Calculated properties

Calculations on 0.75 ML Rh/fcc Rh(100) with random lattice-site occupation (averaged over 2 independent structures, in-plane cell area 116 Å²) with LAK + Boltzmann transport (remark: the same calculation in r2SCAN missed its lab check) yield a surface diffuseness 1 − p (0 = fully specular) of 0.872 and a surface-scattering contribution to the resistivity–thickness product per surface, thick-film limit of 5.75 μΩ cm nm.
Calculations on Nᵢ in InSb (indium antimonide) with DD-RSH-CAM (remark: a lower state may be missing; this method missed its lab check) yield a maximum stable charge state of 1 e and a lowest stable charge state of 0.00 e.